First-principles data

CsAg2Sc3Se6 (C2/m) by r²SCAN+rVV10 -> mean Bader basin volume (Cs) 38.8 Å³, mean Bader basin volume (Ag) 20.8 Å³, mean Bader basin volume (Sc) 10.6 Å³, mean Bader basin volume (Se) 32.6 Å³
orthorhombic yttrium ruthenium aluminum carbide YRu2AlC (Cmcm) by r²SCAN -> theoretical band gap 0.00 eV
rhombohedral Sc-Rh-Sn compound Sc3Rh4Sn (R-3m) by r²SCAN -> mean Bader basin volume (Sc) 9.9 Å³, mean Bader basin volume (Rh) 21.1 Å³, mean Bader basin volume (Sn) 17.6 Å³
cubic iron ruthenium rhodium silicide FeRuRhSi (F-43m) by r²SCAN -> electrons per atom (filled shells, Si 3p) 2.8, band centre from the Fermi level (filled shells, Si 3p) -5.38 eV
rhombohedral Mn3WP6O24 (R3) by r²SCAN+U -> elastic constant (C11) 154 GPa, elastic constant (C12) 21.0 GPa, elastic constant (C13) 49.4 GPa, elastic constant (C33) 110 GPa, elastic constant (C44) 66.5 GPa, elastic constant (C14) -9.0 GPa
tetragonal tantalum digermanide (P4/nmm) by r²SCAN -> electrons per atom (filled shells, Ta 5d) 4.1, band centre from the Fermi level (filled shells, Ta 5d) -2.23 eV, electrons per atom (filled shells, Ge 4s) 1.3, band centre from the Fermi level (filled shells, Ge 4s) -8.54 eV, electrons per atom (filled shells, Ge 4p) 2.8, band centre from the Fermi level (filled shells, Ge 4p) -3.36 eV
tetragonal Ta-Mn-Ru compound TaMnRu2 (P4/mmm) by r²SCAN -> permittivity at 633 nm (ε1) 19, permittivity at 633 nm (ε2) 26
GeI2 (P63mc) by r²SCAN+rVV10 -> hole mass (in the ab plane) 1.8 m_e, hole mass (along c) 1.3 m_e
monoclinic C20H12N4S2Se2 (P2_1/c) by r²SCAN+rVV10 -> mean Bader charge (C) 0.07 e, mean Bader charge (H) 0.06 e, mean Bader charge (N) -1.17 e, mean Bader charge (Se) 1.03 e, mean Bader charge (S) 0.21 e
tetragonal Ca-Y-Zn-In compound CaYZnIn (P4mm) by r²SCAN -> unscreened plasma energy of free electrons 4.41 eV, least unscreened plasma energy over polarisations 3.79 eV, lowest plasmon 12.07 eV, sunlight absorbed by an opaque piece 42 %, daylight through a 10 nm film 22 %, width of hyperbolic range 0.00 eV
tetragonal zirconium molybdenum nitride ZrMoN (P4/nmm) by r²SCAN -> states at the Fermi level 0.39 per eV per atom
Ba2Mn(OH)6 (P21/c) by r²SCAN+U -> Neel temperature 2.6 K, mean field temperature 4.0 K, Curie Weiss temperature -7.8 K, magnon bandwidth 0.59 meV, fastest magnon speed 0.39 km/s, slowest magnon speed 0.17 km/s
triclinic cesium cerium uranium sulfide CsCe2US8 (P-1) by r²SCAN+rVV10 -> nearest neighbours (S–S) 2.07 Å, nearest neighbours (U–S) 2.56 Å, nearest neighbours (Ce–S) 2.67 Å, nearest neighbours (Cs–S) 3.50 Å
trigonal Y-Mg-Ir-Ga compound YMgIr2Ga2 (P-3m1) by r²SCAN -> elastic constant (C11) 254 GPa, elastic constant (C12) 110 GPa, elastic constant (C13) 66.5 GPa, elastic constant (C33) 148 GPa, elastic constant (C44) 61.0 GPa, elastic constant (C14) 27.1 GPa
Sc2Zr4Sn3N3 (C2/c) by r²SCAN -> resistivity times mean free path along worst axis 27.0 ×10⁻¹⁶ Ω m²
orthorhombic titanium niobium tin nitride Ti2NbSnN (Cmcm) by r²SCAN -> states at the Fermi level per eV per atom of its element (Ti 3d) 0.82, states at the Fermi level per eV per atom of its element (Nb 4d) 0.94, states at the Fermi level per eV per atom of its element (Sn 5s) 0.018, states at the Fermi level per eV per atom of its element (Sn 5p) 0.12, states at the Fermi level per eV per atom of its element (N 2p) 0.059
orthorhombic nickel titanium vanadium sulfide NiTiVS4 (Imma) by r²SCAN -> states at the Fermi level per eV per atom of its element (Ni 3d) 0.88, states at the Fermi level per eV per atom of its element (Ti 3d) 0.30, states at the Fermi level per eV per atom of its element (V 3d) 0.65, states at the Fermi level per eV per atom of its element (S 3p) 0.094
orthorhombic yttrium scandium selenide YSc3Se4 (Cmmm) by r²SCAN -> volume 21.3 Å³ per atom
hexagonal Ag-Zn compound Ag7Zn2 (P-62m) by r²SCAN -> volume 16.6 Å³ per atom
NaNpWO4(SO4) (C2) by r²SCAN -> mean electron mass 5.70 electron masses
trigonal SnCs3Ge2Cl9 (P-3m1) by r²SCAN+rVV10 -> band centre from the valence band top (filled shells, Ge 4s) -7.40 eV, electrons per atom (filled shells, Ge 4p) 1.6, electrons per atom (filled shells, Cl 3p) 5.5, band centre from the valence band top (filled shells, Cl 3p) -4.27 eV
CsRb3Os2O8 (P-3m1) by r²SCAN shifted to the HSE06 gap -> refractive index at long wavelengths 1.78, electronic permittivity 3.19, refractive index at 589 nm 1.86, birefringence at long wavelengths 0.044, birefringence at 589 nm 0.041, onset of direct absorption at 1 per μm 2.55 eV
trigonal bismuth manganese indium oxide BiMnInO6 (P-31c) by HSE06 -> theoretical band gap 2.74 eV
cubic Mg-Ru-Cu-Sn compound MgRuCuSn (F-43m) by r²SCAN -> nearest neighbours (Mg–Cu) 2.73 Å, nearest neighbours (Mg–Ru) 2.73 Å, nearest neighbours (Ru–Sn) 2.73 Å